DFT results

Crystal & Case & Functional & Remark & Result \\
\hline
amorphous In-Ga oxide (In:Ga = 1:2) & O atom (bonded to 2 In and 1 Ga at 1.85 to 2.09 Å), defect-free, quenched sample 2 & r²SCAN & such values missed their lab check; a learned potential made the glass & ¹⁷O QCC (C_Q) 6.37 MHz; EFG tensor asymmetry 0.06 \\
a-InGaZnO4 (cooling rate 3 K/ps) & O atom (bonded to 1 In and 3 Ga; 2.39 Å from the defect) at an O vacancy (charge +2; the missing O was bonded to 2 In and 2 Ga; nearest metals Ga at 2.0 Å, Ga at 2.3 Å, In at 2.5 Å, In at 2.5 Å and Ga at 3.0 Å) & HSE06 on r2SCAN geometries & such values missed their lab check; a learned potential made the glass & ¹⁷O QCC (C_Q) 3.19 MHz \\
amorphous In-Ga-Zn oxide (In:Ga:Zn = 2:1:2) & O atom (bonded to 3 In and 1 Zn at 2.07 to 2.18 Å), defect-free, quenched sample 4 & r²SCAN & such values missed their lab check; a learned potential made the glass & ¹⁷O QCC (C_Q) 1.64 MHz; EFG tensor asymmetry 0.78 \\
amorphous InGaZnO_x (In/Ga/Zn molar ratio 4/1/1) & O atom (bonded to 3 In; 3.96 Å from the defect) at an O vacancy holding one H (charge -1; as H on metal; the missing O was bonded to 2 In and 2 Ga; nearest metals Ga at 1.8 Å, Ga at 2.2 Å, In at 2.3 Å, In at 2.3 Å and Ga at 3.4 Å) & LAK on r2SCAN geometries & such values missed their lab check; a learned potential made the glass; the structure isn't a minimum in HSE06; it may ionize in a larger cell; metals trap two of the electrons, and in HSE06 such forms are almost never as stable as charge +1 & ¹⁷O QCC (C_Q) 5.17 MHz \\
amorphous InGaZnO_x (In/Ga/Zn molar ratio 1/1/4) & O atom (bonded to 1 In, 1 Ga and 2 Zn; 2.88 Å from the defect) at an O vacancy holding two H (charge +2; as one H on metal and a hydroxyl; the missing O was bonded to 1 Ga and 2 Zn; nearest metals Ga at 1.8 Å, Zn at 1.9 Å, Zn at 2.9 Å, Ga at 3.3 Å and Zn at 3.4 Å) & HSE06 on r2SCAN geometries & such values missed their lab check; a learned potential made the glass & ¹⁷O QCC (C_Q) 2.09 MHz \\
amorphous In-Ga-Zn oxide (In:Ga:Zn = 1:2:1) & O atom (bonded to 1 In, 1 Ga and 2 Zn; 3.21 Å from the defect) at interstitial H (charge -1; as a hydroxyl; nearest metals Ga at 2.4 Å, In at 2.5 Å, Ga at 2.8 Å, Ga at 2.9 Å and In at 3.0 Å) & HSE06 on r2SCAN geometries & such values missed their lab check; a learned potential made the glass; it may ionize in a larger cell; metals trap two of the electrons, and in HSE06 such forms are almost never as stable as charge +1; includes a lasting rearrangement of the glass & ¹⁷O QCC (C_Q) 2.39 MHz \\
amorphous InGaZnO_x (In/Ga/Zn molar ratio 1/3/6) & O atom (bonded to 1 In, 1 Ga and 2 Zn; 2.93 Å from the defect) at an O vacancy (charge +2; the missing O was bonded to 1 In, 2 Ga and 1 Zn; nearest metals Zn at 2.3 Å, In at 2.6 Å, Ga at 2.8 Å, Ga at 2.9 Å and Ga at 3.1 Å) & LAK on r2SCAN geometries & such values missed their lab check; a learned potential made the glass & ¹⁷O QCC (C_Q) 1.86 MHz \\
a-InZnO (In:Zn = 1:3) & O atom (bonded to 1 In and 2 Zn; 2.80 Å from the defect) at interstitial H (charge -1; as H on metal; nearest metals Zn at 1.8 Å, Zn at 1.9 Å, In at 2.1 Å, Zn at 2.9 Å and Zn at 3.0 Å) & HSE06 on r2SCAN geometries & such values missed their lab check; a learned potential made the glass; usually not the lowest form at this charge & ¹⁷O QCC (C_Q) 4.19 MHz \\